Computed values

substitutional Si on the Ni sublattice at the Σ5 (210)/[001] STGB in fluorite NiSi2, one antisite atom per 1.30 nm² by DFT (r2SCAN) (remark: not checked against measurements) → solute segregation energy to the energetically preferred site from a substitutional site in bulk NiSi2 (negative if bound) -1.57 eV